First-principles data

[DFT-HSE06] 4H-SiC [P63mc], S on C's site next to S on C's site, 4H polytype, charge +1, spin 1/2, on the hexagonal site of C and the quasi-cubic site of C, about Cs symmetry, nucleus: Si with 4 C at 1.88 to 1.89 Å, 2.73 Å from the atom with the most spin, mean of 2 alike: net spin within the atom's Voronoi cell = 0.054 electrons, PAW-sphere s spin population of the atom = 0.003 electrons, atomic p spin population ρp (PAW sphere) = 0.004 electrons, Nd↑ − Nd↓ in the atom's PAW sphere = 0.011 electrons
[DFT-HSE06] HfO2 [Pca21], La on Hf's site next to Si on Hf's site, charge 0, spin 1/2, about C1 symmetry, nucleus: Hf with 7 O at 2.05 to 2.31 Å, 2.16 Å from the atom with the most spin (remark: a lower, rearranged state exists; the electron may be partly the host's own): net spin within the atom's Voronoi cell = 0.002 electrons, atomic p spin population ρp (PAW sphere) = 0.001 electrons